DFT results

According to r²SCAN with HSE06 band edges, the Sb_Sn defect in spinel Sn3N4 (16d site (0.5, 0.5, 0.5), in equilibrium with the host's decomposition products) has a formation energy for E_F in the middle of the band gap of -0.35 eV. According to r²SCAN+U, the (121) surface of YCrO3 (Pnma) (ending in O over 3 O, from the bulk band edges) has an E_vac − E_CBM of 2.85 eV.